Calculated properties

| Crystal | Case | Functional | Result |
|---|---|---|---|
| transition state in the aqueous cleavage of the Ge-H bond of GeH2(SiH3)-H (a cluster model of SiGe) by HF2⁻ with NH4⁺ | 3 further explicit waters, etchant at 1 mol/L, its parts already together, direct path with no adduct; at this point: Ge-F forms, Ge-H breaks and H transfer | B3LYP-D4/C-PCM | Ge-H distance (bond to the leaving group) 1.927 Å; magnitude of the imaginary frequency 543 cm-1; Ge-F distance (forming bond) 1.985 Å; angle between the forming bond and the bond to the leaving group 178 degrees |
| intermediate of the gas-phase oxidative addition Rh(MeCp) + GeH4 → RhH(GeH3)(MeCp) | multiplicity = 3, bonds present: both old and new | ωB97X-D3(BJ) | Ge-H distance (bond that the reaction breaks) 1.85 Å; Ge-H Mayer bond order (bond that the reaction breaks) 0.38; Rh-Ge distance (bond that the reaction forms) 2.44 Å; Rh-Ge Mayer bond order (bond that the reaction forms) 0.72; Rh-H distance (bond that the reaction forms) 1.63 Å; Rh-H Mayer bond order (bond that the reaction forms) 0.61 |